DFT results

CuGaHg$_{2}$STe$_{3}$ [Cm], under biaxial strain of +3.6% in the (001) plane, other dimensions fixed by PET-OMAD-S+D3(BJ) (machine-learned potential) -> strain energy E$_{s}$ 22.83 meV/atom, half-trace of the in-plane stress tensor (compression negative) 3.469 GPa
Ag$_{3}$KSe$_{4}$Zr [P-43m], [110] axis strained by +1.6%, remaining dimensions unchanged by AM05 -> strain energy E$_{s}$ 0.833 meV/atom, uniaxial tensile stress (negative in compression) 0.618 GPa
TiSiO4 [I-4], +3% biaxial strain in the (001) plane, other dimensions held by r²SCAN -> strain energy E$_{s}$ 26.62 meV/atom, half-trace of the in-plane stress tensor (compression negative) 6.790 GPa
Pd$_{2}$Pt [P-3m1], (0001) biaxial strain, ε = +2% by EAM (force field) -> strain energy E$_{s}$ 11.84 meV/atom, half-trace of the in-plane stress tensor (compression negative) 6.075 GPa
InGaSSe [R3m], -3% biaxial strain in the (0001) plane by vdW-DF-cx -> strain energy E$_{s}$ 14.22 meV/atom, half-trace of the in-plane stress tensor (compression negative) -3.145 GPa
AlAsGa$_{2}$P$_{2}$ [P3m1], under biaxial strain of +3.6% in the (0001) plane, other dimensions fixed by PET-MAD-S 1.6 (machine-learned potential) -> strain energy E$_{s}$ 29.41 meV/atom, half-trace of the in-plane stress tensor (compression negative) 5.751 GPa
Al$_{3}$AsGa$_{2}$P$_{4}$ [Imm2], (010) biaxial strain, ε = +1.2% by GFN1-xTB (tight binding) -> strain energy E$_{s}$ 2.585 meV/atom, half-trace of the in-plane stress tensor (compression negative) 1.551 GPa
Mg$_{4}$Se$_{3}$Te [Pm-3m], (111) biaxial strain, ε = -1% by GGA-PBEsol -> strain energy E$_{s}$ 1.788 meV/atom, half-trace of the in-plane stress tensor (compression negative) -1.296 GPa
Cd4ZnSeTe4 [I-4m2], -0.75% biaxial strain in the (001) plane by DFT-LDA -> strain energy E$_{s}$ 0.504 meV/atom, half-trace of the in-plane stress tensor (compression negative) -0.349 GPa
CdS$_{2}$Zn [R3m], [0001]–[11-20] shear strain: +4.5% by PET-OMat-S (machine-learned potential) -> strain energy E$_{s}$ 2.917 meV/atom, shearing stress 0.889 GPa
MnPt$_{8}$ [I4/mmm], [100]–[001] shear strain: +2.25% by HISS (remark: doubtful) -> strain energy E$_{s}$ 2.969 meV/atom, shearing stress 2.818 GPa
Mg2Pd3Sb [P-3m1], +2.4% biaxial strain in the (0001) plane, other dimensions held by vdW-DF (remark: doubtful) -> strain energy E$_{s}$ 13.33 meV/atom